{"compound": "InAl2As3", "space_group": "I-4m2", "system": "(100)-oriented surface, 8.2 Å thin film", "method": "LDA", "surface energy [J/m2]": 0.80}
{"compound": "In6TeSe2S3", "space_group": "Cm", "method": "LDA", "remark": "doubtful: it includes the strain energy of another functional's geometry", "E_mix (ref. In2SeS and In2TeS, both R3m) [meV atom⁻¹]": -1.025}
{"compound": "Al3Zn", "space_group": "Pm-3m", "system": "(111)-oriented surface, 7.0 Å thin film", "method": "GGA-PBEsol", "remark": "doubtful", "density of electronic states g(E) within roughly 0.2 eV on either side of the Fermi level [states/eV per atom]": 0.432}
{"compound": "Sn3PbO4", "system": "neutral Sn vacancy (site 1 of 2) in a sheet, 32-atom cell", "method": "GGA-PBEsol", "remark": "doubtful", "IP [eV]": 5.29}
{"compound": "ordered W0.5Mo0.5Ru3", "space_group": "P-6m2", "system": "neutral Va(Ru) center (site 2 of 2), 24-atom cell, μ_i = μ_i(pure element)", "method": "MACE-MPA-0 (machine-learned potential)", "energy of formation [eV]": 2.86}
{"compound": "zinc-blende Sn0.5Ge0.5", "system": "(110)-oriented surface, H-terminated 11.0 Å slab", "method": "RPBE", "IP [eV]": 4.38}
{"compound": "CoNiSi2", "space_group": "P2_1", "system": "(001)-oriented surface, 4.4 Å thin film", "method": "PET-OMat-S (machine-learned potential)", "surface energy [J/m2]": 1.27}
{"compound": "Co3RuSi8", "space_group": "Pm-3m", "method": "LDA", "density of electronic states g(E) within roughly 0.4 eV on either side of the Fermi level [states/eV per atom]": 0.411, "highest Γ-point phonon frequency of the simulation cell [cm-1]": 454.5, "E_mix (ref. CoSi2 and RuSi2, both Fm-3m) [meV atom⁻¹]": 8.474}